a short-circuited TiN(111)/Hf0.5Zr0.5O2(001)/TiN(111) capacitor with a polar Pca2_1 film and N-terminated electrodes (8 cation planes thick, ordered alloy, rock-salt TiN strained to fit the film, abrupt single-domain model, polarization counted from cubic fluorite, with 1 O removed for each outermost cation at its top interface, polarized toward the top interface, at the interface that the polarization points away from) was studied in r2SCAN+rVV10 (remark: not checked against measurements; an electrode reconstructed), where its number of contacts per unit area between film Zr and electrode Ti atoms equals 3.8 per nm², its length of the shortest contact between zirconium in the film and titanium in the electrode equals 3.28 angstrom and its average contact length d_avg from zirconium in the film to titanium in the electrode equals 3.49 angstrom.